compound & symmetry & theory & remark & mixing energy relative to Sb and Ge in the R-3m structure [meV atom⁻¹] \\
\hline
Ge5Sb3 & Pm-3m & DFT-LDA & doubtful: it includes the strain energy of another functional's geometry & 24.42 \\